Calculated properties

At the DFT-PBEsol level, Ge₂SeTe (P3m1, No. 156) (+1.5% axial strain in the [11-20] direction) shows a mean transverse strain ε_trans of -0.461 %.
At the DFT-PBEsol level, MnPdTe2 (P-3m1) (-1% uniaxial strain along [0001]) shows a mean transverse strain ε_trans of 0.414 %.
At the DFT-PBE level, LaGdO₂S (P3m1, No. 156) (+3% axial strain in the [11-20] direction) shows a mean transverse strain ε_trans of -0.896 %.
At the DFT-PBEsol level, MgCd4Se5 (I-4m2) (+1% uniaxial strain along [110]) shows a mean transverse strain ε_trans of -0.421 %.